Computed values

CHOH(ads) → CH(ads) + OH(ads) on Ru(101̄1) was studied in RPBE//rev-vdW-DF2, where its reaction barrier measured from the adsorbed reactant equals 0.39 eV.
Within PBEsol on r²SCAN geometries, an extra zinc atom in a low-density model of amorphous SiO₂ (charge state 0, averaged over the lowest-energy site in each cell) (remark: not checked against measurements; the glass is a bond-switching model) is found to have a formation energy with μ_Zn = E(bulk Zn) of 1.51 eV and a solution energy relative to an isolated Zn atom of -0.07 eV.
Within r²SCAN+rVV10 on rescaled PBEsol geometries, cleavage along a (0001) plane decorated with H interstitials in hexagonal cobalt (P6₃/mmc, #194) (H areal density 9.56 nm⁻², i.e. 1 per 2 in-plane primitive cells, uncharged cell, interlayer spacing 1.98 Å at the cut) (remark: not checked against measurements) is found to have a change in rigid work of separation per H atom relative to the pure crystal of -0.62 eV, an ideal cleavage strength (rigid separation, estimated at the opening where the PBEsol stress peaks) of 31.7 GPa and a relative change in cohesive strength vs. the pure crystal (estimated at the separation where the PBEsol traction peaks) of -13.9 %.
Al(N(CH3)2)(Me-amd) adsorbed on Al/Rh-terminated RhAl(110) (Me-amd: N,N'-dimethylacetamidinate) was studied in optB88-vdW//rev-vdW-DF2 (remark: the same calculation in rev-vdW-DF2 missed its lab check), where its ΔE_f [Al(s), CH₄(g), NH₃(g), H₂(g) reference] equals 2.14 eV.
Within harmonic transition-state theory on r²SCAN+rVV10//rev-vdW-DF2, the AlH(CH₃)₂ + TaBr₅ → AlH(CH₃)₂Br + TaBr₄ reaction with all species adsorbed on Al-terminated Al₃Ta(110) (remark: the same calculation in rev-vdW-DF2 missed its lab check on barriers; further bonds break past the saddle) is found to have a log10(k_f/s⁻¹) at 200 °C, per site at unit coverages of 9.3, a log10(k_f/s⁻¹) at 300 °C, per site at unit coverages of 9.9, a log10(k_f/s⁻¹) at 400 °C, per site at unit coverages of 10.2 and a log₁₀(k_−1/s⁻¹), reverse step, per site with θ = 1 for each reacting adsorbate, T = 300 °C of 3.3.
CH₃CH(CH₃)NC(CH₃)NC(CH₃)CH₃ adsorbed on the Co/Si-terminated CoSi(100) surface was studied in r²SCAN+rVV10//rev-vdW-DF2 (remark: the same calculation in rev-vdW-DF2 missed its lab check; the slab's lower magnetic state isn't used), where its adsorption energy E_ads (negative = bound) equals -3.01 eV and its reaction energy to form it from the gases CH₄, NH₃ and H₂ equals 5.93 eV.
Within rev-vdW-DF2, H-adatom-decorated Zr_W in isolated 1L 2H-WSe₂ (remark: the same atoms are lower as another defect; such values missed their lab check) is found to have an acceptor ionization energy (−/0) of 0.49 eV, a (−/0) charge transition level below the CBM of 1.11 eV and a (0/-1) transition level referenced to vacuum of -4.82 eV.
*H₂O → *OH + *H on CH₂CHCH₂*-precovered Mo(110), 2.7 CH₂CHCH₂* nm⁻² (A = 1.12 nm²) was studied in harmonic transition-state theory on r²SCAN+rVV10//rev-vdW-DF2 (remark: the same calculation in rev-vdW-DF2 missed its lab check on clean surfaces' barriers; any barrier to entering the layer is left out), where its log₁₀ of the reaction probability per gas-surface collision at 300 °C, without blocking by the layer equals -0.1.
Br on Si's site in diamond cubic Si (Fd-3m) (charge +1, no free-carrier scattering) was studied in HSE06 (partly with r²SCAN force constants) + T-matrix and Boltzmann transport (remark: the same calculation in r2SCAN missed its lab check on dopants that give free carriers; rough, as its electronic state depends on the k-points), where its defect concentration giving Δκ_L/κ_L,0 = −10% at 300 K equals 2e+18 per cm³ and its defect concentration giving Δκ_L/κ_L,0 = −50% at 300 K equals 4.4e+19 per cm³.
Within rev-vdW-DF2 with HSE06 band edges, aluminum-site strontium (SrAl) in aluminum arsenide (Δμ_i = 0 for all elements, relative to the elemental phases) (remark: not converged with the cell's size; not checked against measurements) is found to have an energy of defect formation with the Fermi level at the gap centre of 1.39 eV and a favoured charge state with the Fermi energy at the middle of the band gap of 0.00 e.
Within DFT-r2SCAN, the GSFE-curve midpoint (u/b = 0.5, b = 1/6[112̄]) on (111) in random fcc Ir₀.₇₅Rh₀.₂₅ (no segregation) (remark: not checked against measurements) is found to have a GSFE of 656 mJ/m².
Within r²SCAN on r²SCAN+rVV10 geometries, a surface Ta atom (bonded to 5 N, and to Si of the adsorbate; 0.6 Å below the adsorbate-free surface's top heavy atom) beside reacted SiHCl3 (split into Cl2HSi (on Ta) and Cl (on Ta)) on distorted, bare (100) slab of cubic TaN (surface coverage 0.65 nm⁻²) (remark: the thin slab distorts; the surface is metastable, as it has a lower form; other products may be lower) is found to have a Bader charge on Ta in the ground state of 1.76 e and an atoms-in-molecules (AIM) charge on Ta with the core vacancy present and its charge counted of 1.23 e.
Si3Ge (P-4m2) with As on 3.12% of the Ge sites (3.8×10²⁰ cm⁻³) (ordered alloy, periodic array of neutral dopants, at the undoped r2SCAN lattice, no spin-orbit coupling) was studied in LAK on r²SCAN geometries (remark: the same calculation in HSE06 missed its lab check; the sampled k-points may miss some valleys), where its conductivity effective mass of the undoped host with an equal electron concentration in jellium equals 0.440 m_e and its unscreened ħω_p (undoped host, same electron count, jellium background) equals 1.09 eV.
a single Cu adatom on W(110) with Sb in a quarter of its top layer was studied in transition-state theory on RPBE with r²SCAN+rVV10's prefactor (remark: not checked against measurements; the added element's arrangement is assumed; the prefactor is assumed, and may be tenfold off), where its exchange frequency per pathway with a surface atom at 25 °C equals 1.8 s⁻¹, its exchange frequency per pathway with a surface atom at 100 °C equals 520 s⁻¹, its exchange frequency per pathway with a surface atom at 250 °C equals 340000 s⁻¹ and its exchange frequency per pathway with a surface atom at 400 °C equals 1.2e+07 s⁻¹.
the K + I system (two neutral atoms in free space) (lowest-energy electronic solution found, vs. two non-interacting atoms) was studied in scalar-relativistic LDA (remark: not checked against measurements), where its interatomic potential at 0.25 Å equals 10333.8 eV, its interatomic potential at 0.3 Å equals 6774.5 eV, its interatomic potential at 0.35 Å equals 4567.7 eV, its interatomic potential at 0.4 Å equals 3209.2 eV, its interatomic potential at 0.45 Å equals 2336.9 eV and its interatomic potential at 0.5 Å equals 1754.8 eV.
Within r²SCAN+rVV10, TiO₂ (anatase, 8 f.u.) with 2 of the Ti sites occupied by Al and 1 of the O sites vacant (lowest arrangement found, (001) film at 0% biaxial strain, space group P-1) (remark: not checked against measurements; the anatase cell is partly reconstructed) is found to have a VBM O fraction of 0.95 and a proportion of the conduction band edge derived from titanium states of 0.97.